Computed values

intermetallic VRe$_{2}$ [I4/mmm]
functional: r2SCAN
compression modulus: 333 GPa

Ta$_{2}$SiTe$_{2}$Se$_{2}$ [P2$_{1}$/c]
functional: r2SCAN+rVV10
total magnetic moment per atom: 0.00 μB per atom

Sr$_{2}$Zr$_{3}$N$_{5}$ (strontium zirconium nitride) [P2$_{1}$/m]
functional: PBEsol
formation energy: -1.54 eV atom⁻¹

KNaZnSiSe$_{4}$ [P4/nbm]
functional: r2SCAN+rVV10
cell volume per atom: 23.6 Å³/atom

CaZn$_{2}$P$_{2}$ (calcium zinc phosphide) [P$\bar{3}$m1], (0001) surface plane
functional: the study of adsorption in HSE06 (starting from r2SCAN's structures)
E$_{ads}$ of CO (HSE06): -0.16 eV

In$_{2}$GaBAs$_{4}$ [I$\bar{4}$]
functional: HSE06
total magnetic moment per atom: 0.00 μB per atom

CsTiTa2S6 [P63/mcm]
functional: r2SCAN
formation energy: -1.41 eV atom⁻¹

Ta$_{2}$Se (tantalum selenide) [P4/nmm], scheme: MBD-FI, parts: layers
functional: HSE06+MBD-FI (on r2SCAN+D4's structures)
HSE06 exfoliation energy per unit area with many-body dispersion (MBD-FI): 36.0 meV/Å^2

Sc$_{3}$ZrN$_{4}$ (scandium zirconium nitride) [Cmmm]
functional: r2SCAN
shear modulus: 175 GPa
elastic modulus (E): 417 GPa

V3W13SnSb [I4mm]
functional: r2SCAN
formation energy: 0.05 eV atom⁻¹

silicon monotelluride [P6$_{3}$mc]
functional: optB86b-vdW
total magnetic moment per atom: 0.00 μB per atom

K8FeSb7S16 [P-1]
functional: r2SCAN+rVV10
total magnetic moment per atom: 0.00 μB per atom